Computed values

Crystal  Space group  Case  Functional  Remark  Result
(111) facet of In2O3 in the bixbyite structure, hydroxylated to 3.4 bridging OH per nm²  -  N atom (in C6H18N3Ti; bonded to 2 C and Ti, and to In of the surface; one of 2 alike) of the adsorbed product of the step O-H* + Ti(NMe2)4 → O-Ti(NMe2)3* + HNMe2, adsorbate coverage of 0.56 per nm²  r2SCAN ΔSCF on r2SCAN+rVV10 geometries  not checked against measurements; the product may have lower forms  N 1s CLS vs. N bonded to 2 C and Ti in gaseous tetrakis(dimethylamido)titanium(IV) -0.47 eV; initial-state part of the N 1s shift (relative to N bonded to 2 C and Ti in gaseous Ti(NMe2)4) 0.59 eV; final-state (screening) part of the N 1s shift (relative to N bonded to 2 C and Ti in gaseous Ti(NMe2)4) -1.06 eV
adsorbed Fe monomer at a type-B step (triangular microfacet) on Ir(111)  -  -  transition-state theory on PBEsol with r2SCAN+rVV10's prefactor  the same calculation in r2SCAN+rVV10 missed its lab check on barriers; the prefactor is assumed, and may be tenfold off  single-path rate of adatom descent at the step via atomic exchange at 25 °C 0.17 s⁻¹; single-path rate of adatom descent at the step via atomic exchange at 100 °C 77 s⁻¹; single-path rate of adatom descent at the step via atomic exchange at 250 °C 83000 s⁻¹; single-path rate of adatom descent at the step via atomic exchange at 400 °C 4e+06 s⁻¹
SiO2/Si(001) stack (structure 3)  -  Si vacancy with added H (charge -1; 3.0 Å into the Si from the interface; nearest its centre are H at 0.6 Å, Si at 1.7 Å and Si at 2.1 Å) in a stack  PBEsol on HSE06 geometries  atoms' shifts narrowly missed their lab check; one small model of the interface; atoms move off their sites  defect-induced ΔE_B(Si 2p) (initial state, one atom 3.9 Å from the defect center, higher of 2 distinct values there) -0.08 eV; defect-induced initial-state O 1s core-level shift for one atom 4.1 Å from the defect center -0.32 eV; initial-state Si 2p core-electron binding energy shift (ΔCEBE) induced by the defect on one atom lying 4.2 Å from its centre, the lower in value of 2 classes at that radius -0.36 eV; defect-induced ΔE_B(Si 2p) (initial state, one atom 4.2 Å from the defect center, higher of 2 distinct values there) -0.30 eV; defect-induced initial-state Si 2p core-level shift for one atom 4.5 Å from the defect center -0.32 eV
MeCp-precovered Ru(0001) (1.9 ligands/nm²) with adsorbed HI  -  periodic surface cell of 1.59 square nanometres  rev-vdW-DF2  this method missed its lab check on clean surfaces; an adsorbed state may be short-lived; the clean surface's cell may differ in width  adsorption energy penalty vs. the clean surface (positive = weaker binding) -0.01 eV
interstitial H in amorphous In-Ga-Zn-O with an In:Ga:Zn atomic ratio of 1:3:2  -  independent structural model 3 with 168 atoms  HISS  a learned potential made the glass; the activation energy is too high, to judge by measurements  E_m (long-range, from the deepest site), q = +1 1.70 eV
4H-silicon carbide  -  Cl dopant on a C site adjacent to a vanadium dopant on a Si site, 4H polytype, charge +2, spin 1, on the quasi-cubic site of C and the quasi-cubic site of Si, about C3v symmetry, nucleus: Si with 4 C at 1.84 to 1.91 Å, 3.17 Å from the atom with the most spin, mean of 6 alike  PBEsol on HSE06 geometries  -  N↑ − N↓ in the atom's Voronoi cell 0.008 electrons
monoclinic gallium oxide  -  nearest-neighbor Ti_Ga–H_i pair, C1-symmetric defect at the 6-fold Ga site, q = +1  PBEsol at r2SCAN's lattice  -  bond length r(H–O) in the defect centre 1.010 angstrom; H···O distance from the defect H atom to the nearest acceptor it points toward 1.768 angstrom
bare GaP(110)  -  etch step *PH2 + *PH → *P + PH3(g) (PH3 forming from PH2 and a neighbouring PH; once the site has reacted with 3 HF), 1.25 nm² cell  transition-state theory on HSE06-D3(BJ)//r2SCAN+rVV10  not checked against measurements; the initial surface may have a lower form; the products lie above the transition state  common logarithm of the barrier-crossing rate coefficient in s⁻¹ at 25 °C 0.3; common logarithm of the barrier-crossing rate coefficient in s⁻¹ at 250 °C 5.8; common logarithm of the barrier-crossing rate coefficient in s⁻¹ at 600 °C 8.8
water attack on Si(OH)3-F with Si–F bond rupture in aqueous media  -  in water alone, 1 additional explicit solvent water, associative mechanism  PBE0-D3(BJ)/SMD//B3LYP-D4  this method missed its lab check; the change with temperature is unreliable  log10 of the per-bond transition state theory rate in s⁻¹ at 80 °C in pure H2O -2.5; log10 of the per-bond transition state theory rate in s⁻¹ at 160 °C in pure H2O -1.2
Ti2AlN  P63/mmc  Cr_i defect  RPBE on r2SCAN geometries  not checked against measurements  solution energy of Cr relative to bulk Cr 3.10 eV
O vacancy close to the o-HfO2(100)/a-Al2O3 heterointerface  -  a-Al2O3 side, 5.1 Å from interface 2, site with 3 Al nearest neighbors  HISS  one site in one model; a lower structure may be missing; the same calculation in HSE06 missed its lab check  thermodynamic transition level (+2/0) with respect to the valence band maximum of orthorhombic HfO2 4.05 eV
the reaction AlH3(N(CH3)3)* → AlH2(N(CH3)3)* + H* on Al/Ni-terminated NiAl(110) precovered with 3.0 (EtCp) per nm²  -  1.64 nm² cell  RPBE//rev-vdW-DF2  -  energy barrier for the surface reaction from the adsorbed initial state 0.01 eV
Si(111) surface with every top-layer Si capped by one OH, after 5.2 OH per nm² are exchanged for F  -  reaction OH(surface) + 1/2 F2(g) → F(surface) + 1/2 O2(g) + 1/2 H2(g), in-plane supercell area: 1.15 nm2  rev-vdW-DF2//r2SCAN+rVV10  r2SCAN+rVV10 missed its lab check on metals  average reaction energy from zero to this coverage -0.58 eV
ZrO2:La,Sc (antipolar Pbca, La = 6.25% of cations, Sc = 6.25% of cations, compensating V_O = 3.12% of O sites)  -  zero pressure, one Zr28La2Sc2O62 SQS  r2SCAN+rVV10  -  unit-cell volume per cation site 34.19 Å³
the reaction Hf(N(CH3)2)3Cp(NH)* → Hf(N(CH3)2)3(Cp)* + NH* on Hf/N-terminated HfN(100)  -  -  harmonic transition-state theory on RPBE//rev-vdW-DF2  a much lower path may exist  log10 of the forward rate constant in s⁻¹ at 200 °C -14.6; log10 of the forward rate constant in s⁻¹ at 300 °C -9.7; log10 of the forward rate constant in s⁻¹ at 400 °C -6.3; base-10 logarithm of the per-site reverse rate constant in s⁻¹ at 300 °C and unit coverages 5.2
ordered Ga0.25Al0.75P  P-43m  Ni_i defect, alloy with ordered site occupancies  r2SCAN with HSE06 band edges  a lower state may be missing  minimum stable charge q_min 0.00 e
Si on C's site near the interface of nitrided SiO2 on the polar faces of 4H-SiC  -  0.7 Å into the 4H-SiC from interface 1, the Si face, (0001), of 4H-SiC against nitrided SiO2, at a site bonded to 4 Si  DFT (r2SCAN)  one site in one model; one charge is only metastable; includes a wider rearrangement of the stack; its rebonding leaves an atom further out short of a bond; not converged with the cell's size; the same calculation in HSE06 missed its lab check  Fermi level above the 4H-SiC VBM at which charge states +4 and +2 have equal formation energy -0.55 eV
aqueous cleavage of the Si-O bond of Si(OH)3-OAs(OH)2 (a cluster model of arsenic-doped oxide) by OH⁻ with N(CH3)4⁺  -  associative reaction path, 1 M etchant as a preformed complex, 3 added explicit waters  ωB97M-V/SMD//B3LYP-D4  this method missed its lab check  ΔG‡ component at 25 °C from the electronic energy in vacuum 92.8 kJ/mol; implicit solvation contribution to the free energy barrier at 25 °C -53.7 kJ/mol; zero-point correction to the Gibbs free energy barrier at 25 °C -2.4 kJ/mol; ΔH‡_thermal (25 °C, excl. ZPE) -4.5 kJ/mol; entropy term (-TΔS) of the free energy barrier at 25 °C 11.3 kJ/mol
β-phase ZrF4(100) with a single added ZrF4 unit  -  reaction Zr(OCH3)3* + F* → ZrF(OCH3)3(g) at the added Zr atom (originally bonded to 6 F), in-plane supercell area: 1.54 nm2  HSE06-D3(BJ)//r2SCAN+rVV10  not checked against measurements  E_des(etch product) 2.74 eV
adsorbed Cu monomer at a type-B step (triangular microfacet) on Pd(111)  -  -  transition-state theory on PBEsol  the same calculation in r2SCAN+rVV10 missed its lab check on barriers; the program warned about an electronic state; only a scale, as the barrier is under 3 kT  terrace site-to-site jump frequency per path at 250 °C 1.7e+11 s⁻¹; terrace site-to-site jump frequency per path at 400 °C 3e+11 s⁻¹
HfSe2 monolayer on a polar single-layer CuBiP2Se6 substrate  -  cells: √3×√3 on 1×1, rotation: 30°, strained to fit: polar layer, its dipole: away from HfSe2, its contact side: without Cu  r2SCAN+rVV10  not checked against measurements  valence band offset (HfSe2 VBM minus polar-layer VBM) 0.084 eV; HfSe2 VB edge position relative to E_vac below the polar layer -5.550 eV; energy of the HfSe2 conduction band minimum minus that of the polar layer -0.711 eV; conduction-band minimum (CBM) energy of HfSe2, with the vacuum level below the polar layer set to zero -4.601 eV
NH2/NH-terminated β-Si3N4(0001) (6.0 and 6.0 nm⁻², respectively)  -  reaction Ta-N-H* + Si2Cl6 → Ta-N-Si(SiCl3)Cl2* + HCl (next cycle's ligand exchange; following N-H* + TaCl5 → N-TaCl4* + HCl and then N-TaCl4* + NH3 → N-TaCl3(NH2)* + HCl and then N-TaCl3(NH2)* + NH3 → N-TaCl2(NH2)2* + HCl and then N-TaCl2(NH2)2* + NH3 → N-TaCl(NH2)3* + HCl and then N-TaCl(NH2)3* + NH3 → N-Ta(NH2)4* + HCl; the grafted Ta is bonded to one NH of the surface; SiCl3 = trichlorosilyl), computational cell spanning 1.50 nm^2  r2SCAN+rVV10  -  theoretical E_gap (thin slab, incl. surface states, before reaction) 3.38 eV
amorphous oxide with a metal composition of In:Ga:Zn = 1:2:1  -  O atom (bonded to 1 In, 2 Ga and 1 Zn; 3.36 Å from the defect) at an O vacancy holding one H (charge -1; as H on metal; the missing O was bonded to 1 In and 2 Zn; nearest metals Zn at 1.7 Å, Zn at 1.9 Å, In at 2.3 Å, Ga at 3.3 Å and Ga at 3.7 Å)  LAK on r2SCAN geometries  such values missed their lab check; a learned potential made the glass; metals trap two of the electrons, and in HSE06 such forms are almost never as stable as charge +1  C_Q (e²qQ/h) of ¹⁷O 2.20 MHz
carbon substituting for oxygen near the interface of amorphous HfO2 on amorphous InGa3Zn2O8  -  at a depth of 6.8 Å in amorphous InGa3Zn2O8 from interface 2  TASK  one site in one model; a metastable level in HSE06; the glass itself may hold the carrier; includes a wider rearrangement of the stack; the same calculation in HSE06 missed its lab check  +2/+1 trap level above the valence band edge of amorphous InGa3Zn2O8 2.68 eV; -1/-2 trap level above the valence band edge of amorphous InGa3Zn2O8 1.80 eV